compound	case	method	remark	Fermi level, counted upwards from the conduction band minimum, at which the ion takes two electrons and parts into a neutral O vacancy and a distant ion (charge +1) [eV]
single F-for-O substitution in an amorphous InGaZnO4 model obtained by cooling at 270 K ps⁻¹	at an O site originally bonded to Ga at 1.84 Å, Zn at 2.05 Å, In at 2.14 Å, Zn at 2.18 Å	DFT-HSE06	a learned potential made the glass; not checked against measurements; one site in one model	0.37